Computed values

crystal & symmetry & case & theory & remark & result & observed \\
\hline
amorphous In-Zn oxide (In:Zn = 1:3) & - & Zn atom (bonded to 4 O; 3.80 Å from the defect) at interstitial H (charge +1; as a hydroxyl; nearest metals Zn at 2.1 Å, Zn at 2.4 Å, In at 2.6 Å, In at 2.7 Å and Zn at 2.7 Å) & r²SCAN & not checked against measurements; a learned potential made the glass; includes a lasting rearrangement of the glass; without the cell's charged background, about 0.2 eV higher per unit of positive charge; with the core hole its sign may differ & initial-state ΔBE(Zn 1s) vs. the Zn mean in the defect-free film 0.15 eV; Zn 1s binding energy shift without final-state effects, relative to the same atom in the absence of the defect -0.02 eV & - \\
diamond cubic Si & Fd-3m & In on Si's site, in its lowest form at each charge & r²SCAN & - & (-1/0) CTL above the VBM 0.02 eV; pressure coefficient of the (0/-1) charge transition level with respect to the valence band edge -2 meV/GPa; shift per unit pressure of the (0/-1) trap depth measured from the conduction band edge, E$_C$ − E$_T$ -16 meV/GPa & Si (Fd-3m): defect level above the valence band = 0.16 eV (for In, 300 K, acceptor) \\
Ti on S's site in free-standing monolayer 1T-SnS2 & - & - & HSE06 & the same atoms are lower as another defect; such sites, shapes and spins missed their lab check & net Bader charge of Ti in the -1 charge state 1.35 e & - \\
the gas-phase dissociative electron attachment e⁻ + SnCl(OH)2 → Sn(OH)2⁻ + Cl & - & - & CCSD(T)//ωB97X-D3(BJ) & not checked against measurements & 0 K thermochemical threshold energy 1.21 eV & - \\
amorphous indium gallium zinc oxide with an atomic ratio of In:Ga:Zn = 1:2:1 & - & In atom (bonded to 6 O; 3.65 Å from the defect) at an O vacancy holding one H (charge -1; as H on metal; the missing O was bonded to 1 In and 2 Ga; nearest metals In at 1.6 Å, Ga at 1.7 Å, Ga at 2.0 Å, Zn at 3.4 Å and In at 3.8 Å) & HSE06 on r2SCAN geometries & such values missed their lab check, which had only other elements; a learned potential made the glass; metals trap two of the electrons, and in HSE06 such forms are almost never as stable as charge +1 & QCC C_Q for In-115 210 MHz & - \\
zinc-blende SiGe & F-43m & S on Si's site, an ordered alloy, charge +2, Td symmetry, atom: the defect's S, with 4 Ge as neighbours & PBEsol at r2SCAN's lattice & - & Einstein frequency along the stiffest axis (all other atoms fixed, 64-site supercell, single k-point) 228 1/cm & - \\
Co & P6$_3$/mmc & free-standing 0.85 nm diameter [0001] nanowire, 22 atoms per repeat, 300 K, current along the wire & PBEsol & not checked against measurements; a lower magnetic state may have been missed & G$_{ball}$ (ΔE$_F$ = -0.2 eV) 7.74 G₀; G$_{ball}$ (ΔE$_F$ = -0.1 eV) 7.67 G₀; G$_{ball}$ (ΔE$_F$ = +0.1 eV) 7.28 G₀; G$_{ball}$ (ΔE$_F$ = +0.2 eV) 7.94 G₀ & - \\
4H-SiC & P6$_3$mc & F at the C position neighboring a C vacancy (F$_\text{C}$–V$_\text{C}$), 4H polytype, charge +2, spin 1/2, on the quasi-cubic site of C and the quasi-cubic site of C, about C1 symmetry, nucleus: Si with 2 C at 2.01 to 2.04 Å and 3 Si at 2.35 to 2.65 Å, 2.65 Å from the atom with the most spin & HSE06 & the isotropic part lacks core polarization & eigenvalue of A(²⁹Si) closest to zero 73.1 MHz; ²⁹Si principal hyperfine coupling constant (intermediate in magnitude) 95.2 MHz; largest-magnitude principal value of the ²⁹Si hyperfine tensor 107 MHz & - \\
bare Ru(0001) slab & - & tricarbonyl(trimethylenemethane)ruthenium adsorbed on a full inhibitor layer of trichloro(propyl)silane (bound by Si(nPr)Cl3 → SiC3H7Cl* + 2 Cl*; 1.3 per nm²), less one molecule per cell,, 1.57 nm² cell & transition-state theory on rev-vdW-DF2//r2SCAN+rVV10 & not checked against measurements; with estimated vibrations & Arrhenius E$_a$ for molecular desorption at 250 °C 3.27 eV; log10 of the rate coefficient for molecular desorption in s⁻¹ at 150 °C -20.7; log10 of the rate coefficient for molecular desorption in s⁻¹ at 250 °C -13.3; log10 of the rate coefficient for molecular desorption in s⁻¹ at 350 °C -8.2 & - \\
one Ag atom adsorbed on 6% biaxially tensile-strained free-standing monolayer h-BN with a single B vacancy & - & - & r2SCAN+rVV10 & not checked against measurements; leaving the opening costs more & penetration barrier through the sheet from the landing site 0.64 eV & - \\
MoCl$_4$* + SiCl$_3$* -> MoCl$_3$* + SiCl$_4$* on Si-terminated tetragonal MoSi$_2$ (112) & - & - & RPBE//rev-vdW-DF2 & the surface itself rearranges; only an estimate, as no saddle converged & ΔE‡ from the separately adsorbed reactants 1.64 eV & - \\
NMe3 adsorbed on TiN(111), with a full layer of O in the places of the next N & - & coverage 1.08 per nm², intact & rev-vdW-DF2 & not checked against measurements; an idealized termination; a bond of the surface opens & E$_{ads}$ (negative for stable adsorption) -1.05 eV & - \\